Computed values

[r²SCAN] ReK₂H₉ (space group P6̄2m), temp. 300 K: median heat-carrier MFP = 15 nm, median group velocity of heat-carrying phonons = 1.7 km s⁻¹, median lifetime of the phonons responsible for heat conduction = 8.3 ps
[HSE06+SOC] cubic Ag2O (space group Pn-3m): n_i at 600 K = 2.7e+15 per cm³, n_i at 900 K = 1.4e+17 per cm³